DFT results

Task: estimate the PBE result for trigonal In3Sb2As (space group P3m1).
Answer: bulk modulus 40 GPa

Task: estimate the SevenNet-l3i5 (machine-learned potential) result for tetragonal Ca2TiZrO6 (space group P4/mmm).
Answer: bulk modulus 167 GPa

Task: estimate the PET-OMAD-S (machine-learned potential) result for monoclinic ScInAl2N4 (space group P2/m).
Answer: bulk modulus 219 GPa

Task: estimate the PET-OMat-S (machine-learned potential) result for ZrNbCSi (space group R3m).
Answer: bulk modulus 156 GPa

Measurements on Pd (Fm-3m) find a bulk modulus of 180.8 GPa (fcc).
Task: estimate the PBE result for Pd (space group Fm-3m).
Answer: bulk modulus 168 GPa

Experimentally, W (Im-3m) has a bulk modulus of 311 GPa (293 K).
Task: estimate the EAM (force field) result for wolfram.
Answer: bulk modulus 308 GPa

Q: What does PBEsol give for cubic YZn2 (space group Fd-3m)?
A: The bulk modulus is 78 GPa.

Measurements on Al (Fm-3m) find a bulk modulus of 76 GPa (fcc).
Task: estimate the PBE result for aluminium.
Answer: bulk modulus 79 GPa

Q: What does LDA give for tetragonal La2ScAlO6 (space group P4/mmm)?
A: The bulk modulus is 201 GPa.

Task: estimate the r2SCAN result for tetragonal ZrTaCN (space group P4/mmm).
Answer: bulk modulus 296 GPa

In the lab, Pb (Fm-3m) shows a bulk modulus of 41 GPa.
Task: estimate the PBEsol result for diamond cubic elemental lead.
Answer: bulk modulus 31 GPa

Q: What does SevenNet-l3i5 (machine-learned potential) give for rhombohedral MnHfO3 (space group R-3)?
A: The bulk modulus is 144 GPa.

Q: What does SevenNet-l3i5 (machine-learned potential) give for monoclinic InGa2AlO6 (space group Cm)?
A: The bulk modulus is 146 GPa.

Task: estimate the PET-OMAD-S (machine-learned potential) result for Cd4Sn2S4TeSe (space group Amm2).
Answer: bulk modulus 47 GPa

Task: estimate the PET-OMat-S (machine-learned potential) result for Pb5SSe4 (space group R-3m).
Answer: bulk modulus 45 GPa

Q: What does PET-MAD-S 1.6 (machine-learned potential) give for tetragonal MoCSi (space group I4mm) (remark: doubtful: the cell is unstable against strain in DFT)?
A: The bulk modulus is 216 GPa.

Q: What does MACE-MPA-0 (machine-learned potential) give for Cs2SnBr6 (space group Fm-3m) (on the lattice of Cs2SnI6)?
A: The bulk modulus is 2 GPa.

Task: estimate the PBEsol result for tetragonal TaSe4 (space group P4/mcc).
Answer: bulk modulus 55 GPa

Experimentally, CdSe (Fm-3m) has a bulk modulus of 74 GPa (6-coordinate, high-pressure phase).
Task: estimate the PBE result for rock-salt cadmium(II) selenide.
Answer: bulk modulus 61 GPa

Task: estimate the PBEsol result for L21 Ru2FeSn.
Answer: bulk modulus 225 GPa

Q: What does SevenNet-l3i5 (machine-learned potential) give for W3TaGe2Si6 (space group C2/m)?
A: The bulk modulus is 213 GPa.

Q: What does LDA give for cubic BaCrO3 (space group Pm-3m) (on the lattice of BaMoO3)?
A: The bulk modulus is 120 GPa.

Task: estimate the optB88-vdW result for rhombohedral zinc germanium dinitride (space group R-3m).
Answer: bulk modulus 197 GPa

Task: estimate the PBEsol result for monoclinic Cu2InAlO4 (space group P2/m).
Answer: bulk modulus 155 GPa